DFT results

RhO(EtCp) adsorbed on Rh(100)
functional: rev-vdW-DF2
remark: a bond is so stretched that an adsorbate may be little more than its pieces
net Bader charge on the adsorbate: -0.60 e
work function change on adsorption (one adsorbate per 1.16 nm²): -0.90 eV
highest harmonic wavenumber of the adsorbate: 3075 cm-1

amorphous Al2O3 film on amorphous In3GaZn2O8, O atom (bonded to 3 Al at 1.76 to 1.79 Å; 1.4 Å into the amorphous Al2O3 from the interface) in a stack
functional: r2SCAN ΔSCF on HSE06 geometries
remark: atoms' shifts narrowly missed their lab check; one small model of the interface
core-level O 1s binding-energy shift (relative to the mean line inside the amorphous Al2O3): 0.68 eV

rutile GeO2 (P42/mnm), Y at the Ge position, net magnetization 2 μB (q = +1), 1 μB (q = 0)
functional: HISS
remark: from an extrapolated curve; such barriers missed their lab check, and real ones can be far lower
classical capture barrier from the configuration-coordinate curves (electron capture at charge +1): 1.23 eV
Marcus capture barrier (electron capture at charge +1): 1.27 eV
Marcus capture barrier (hole capture at charge 0): 0.10 eV

amorphous In2O3, In atom (bonded to 6 O; 2.68 Å from the defect) at interstitial H (charge -1; as a hydroxyl; nearest metals In at 2.6 Å, In at 2.7 Å, In at 2.7 Å, In at 2.9 Å and In at 3.5 Å)
functional: r2SCAN
remark: not checked against measurements; a learned potential made the glass; it may ionize in a larger cell; metals trap two of the electrons, and in HSE06 such forms are almost never as stable as charge +1; includes a lasting rearrangement of the glass; without the cell's charged background, about 0.2 eV higher per unit of positive charge; with the core hole its sign may differ
initial-state In 1s binding-energy shift (relative to its element's mean in the defect-free film): -0.21 eV
initial-state In 1s binding-energy shift (relative to the same atom without the defect): 0.09 eV